Computed values

Crystal & Space group & Functional & ΔE$_f$ [eV/atom] \\
\hline
Sc$_6$TeO$_{12}$ & R-3 & r2SCAN & -3.33 \\
Sr2RhSbO6 & P21/c & r²SCAN+rVV10 & -2.21 \\
Fe$_2$YGe$_2$ & I4/mmm & r2SCAN & -0.47 \\
AlGeSe & P-3m1 & r²SCAN+D4 & -0.57 \\